With DFT (PBEsol), we obtain for Bi at the Pb position (Bi_Pb) (4-fold site) in Pb₇F₁₂Br₂ (space group P-6) (1 in 14) (remark: doubtful: the cell's symmetry or starting geometry may have kept it from a lower structure) a substitutional energy of 1.83 eV.

Calculations on P substituting for As in CuCo2As2O8 (space group P-1) (1 in 8) with hybrid DFT (HSE06) (remark: doubtful: it includes the strain energy of another functional's geometry) yield a substitutional energy of -3.86 eV.

With PET-OMat-S (machine-learned potential), we obtain for Zn at the As position (Zn_As) in a sheet of AsP (1 in 16) a substitutional energy of 0.36 eV.

With DFT (PBEsol), we obtain for Sn at the Al position (Sn_Al) in HfRuCoAl intermetallic (space group F-43m) (1 in 8) a substitutional energy of 0.86 eV.

Calculations on S at the Te position (S_Te) (4-fold site) in V₄AgTe₈ (vanadium silver telluride) (space group I-4m2) (1 in 16) with hybrid DFT (HSE06) (remark: doubtful: the cell isn't fully relaxed) yield a substitutional energy of -0.51 eV.

Calculations on Sr at the Ba position (Sr_Ba) (next to 6 Ba, 3 Pt and 4 Si) in Ba₂PtSi (barium platinum silicide) (space group Amm2) (1 in 16) with r2SCAN+SOC (remark: doubtful: it includes the strain energy of another functional's geometry) yield a substitutional energy of 0.00 eV.

With DFT (r2SCAN), we obtain for Ca at the Y position (Ca_Y) (next to 6 Zn) in YZnSn intermetallic (space group P6₃/mmc) (1 in 12) (remark: doubtful) a substitutional energy of 0.47 eV.

Calculations on Hg at the Tl position (Hg_Tl) in KTlTe₅ (potassium thallium telluride) (space group Cm) (1 in 4) with r2SCAN+rVV10 yield a substitutional energy of 1.08 eV.

With r2SCAN+D4, we obtain for Se at the P position (Se_P) (site 2 of 3) in In₆P₃AsSb₂ (space group Pm) (1 in 6) (remark: doubtful: it includes the strain energy of another functional's geometry) a substitutional energy of -0.14 eV.

Calculations on Bi substituting for Te in Ag2TeS2Se (space group Cc) (1 in 8) with DFT (LDA) (remark: doubtful: it includes the strain energy of another functional's geometry) yield a substitutional energy of -0.79 eV.

Calculations on Se at the Sb position (Se_Sb) (next to 4 Ga) in Ga₄InAs₂Sb₃ (space group Cm) (1 in 9) with hybrid DFT (HSE06) (remark: doubtful) yield a substitutional energy of 0.19 eV.

Calculations on P at the C position (P_C) in Mo₃TaC₂N₂ (space group P-6m2) (1 in 8) with hybrid DFT (HSE06) yield a substitutional energy of 0.03 eV.

Calculations on Lu substituting for Sc in Sc2Zn3In3 (space group Pmmm) (1 in 8) with r2SCAN+SOC yield a substitutional energy of 0.09 eV.

With hybrid DFT (HSE06), we obtain for Sb at the Mo position (Sb_Mo) (11-fold site) in Mo₃Al₈ intermetallic (space group C2/m) (1 in 9) (remark: doubtful: the cell isn't fully relaxed) a substitutional energy of 3.70 eV.

Calculations on Pt at the Ir position (Pt_Ir) (site 2 of 2) in Mg₃IrO₆ (magnesium iridium oxide) (space group R-3) (1 in 4) with SCAN+rVV10 (remark: not the ground state; doubtful: it includes the strain energy of another functional's geometry) yield a substitutional energy of 1.23 eV.

With hybrid DFT (HSE06), we obtain for Ti at the Sn position (Ti_Sn) in Cu₂ZnSnS₄ (copper zinc tin sulfide) (space group I-42m) (1 in 5) a substitutional energy of -2.45 eV.

With r2SCAN+rVV10, we obtain for Cu at the Co position (Cu_Co) in cubic Laves phase Co₂Ti (1 in 16) a substitutional energy of 0.36 eV.

With HSE06+D3(BJ), we obtain for I at the Se position (I_Se) (site 5 of 5) in Sn₃Zr₂S₅Se₅ (space group P3m1) (1 in 15) (remark: doubtful: it includes the strain energy of another functional's geometry) a substitutional energy of 0.22 eV.

With r2SCAN+SOC, we obtain for Ir at the Ta position (Ir_Ta) in θ-TaN (space group P-6m2) (1 in 18) (remark: doubtful: it includes the strain energy of another functional's geometry) a substitutional energy of 4.90 eV.

With PET-OMat-S (machine-learned potential), we obtain for S at the P position (S_P) (4-fold site) in SrRh₄P₃ (strontium rhodium phosphide) (space group P4/mmm) (1 in 12) a substitutional energy of 0.55 eV.

With DFT (PBEsol), we obtain for Ir substituting for Pd in Ba4PdP2 (space group I-42d) (1 in 4) (remark: doubtful) a substitutional energy of 1.78 eV.

Calculations on W at the Ta position (W_Ta) (site 1 of 2) in Ta₃Nb₄ intermetallic (space group I4/mmm) (1 in 15) with BEEF-vdW yield a substitutional energy of -0.07 eV.

Calculations on Ge substituting for Al (next to 4 Rh and 4 Ru) in RuRhCoAl3 (space group P4mm) (1 in 12) with DFT (PBEsol) yield a substitutional energy of 0.75 eV.

Calculations on Hf at the Zr position (Hf_Zr) (site 1 of 2) in ZrCuGa intermetallic (space group P-6m2) (1 in 12) with r2SCAN+SOC yield a substitutional energy of 0.15 eV.

Calculations on As at the Te position (As_Te) (site 4 of 8) in ordered Hg₀.₈₇₅Zn₀.₁₂₅Te (space group Pm) (1 in 16) with PET-OMat-S (machine-learned potential) yield a substitutional energy of 0.80 eV.

With hybrid DFT (HSE06), we obtain for N at the O position (N_O) (site 2 of 3) in Li₂NaAsO₄ (space group Pmn2₁) (1 in 16) a substitutional energy of 5.16 eV.

Calculations on Bi at the Ge position (Bi_Ge) in wurtz-stannite CdAg₂GeS₄ (1 in 4) with hybrid DFT (HSE06) yield a substitutional energy of 1.79 eV.

Calculations on Ti at the Nb position (Ti_Nb) (14-fold site) in Nb₆CP₂ (space group C2/m) (1 in 18) with DFT (r2SCAN) yield a substitutional energy of -0.45 eV.

With DFT (r2SCAN), we obtain for Fe at the Co position (Fe_Co) in NbIr₂Co intermetallic (space group P4/mmm) (1 in 8) (remark: doubtful: the cells may be in different spin or electronic states, so their differences needn't come from the stated change) a substitutional energy of 0.52 eV.

With HSE06+D3(BJ), we obtain for boron substituting for copper in CuSiO3 (space group Pmma) (1 in 8) (remark: not the ground state) a substitutional energy of 0.84 eV.

Calculations on Se substituting for S (next to 2 Ag and 2 As) in Ag2AsS3 (space group Cm) (1 in 15) with hybrid DFT (HSE06) (remark: doubtful: the cells may differ in a second way, such as a distortion that only some of them made, so their differences needn't come from the stated change) yield a substitutional energy of -0.19 eV.

With DFT (r2SCAN), we obtain for Sc at the La position (Sc_La) in La₂RhPt₃Si₄ (lanthanum rhodium platinum silicide) (space group C222) (1 in 6) a substitutional energy of 0.92 eV.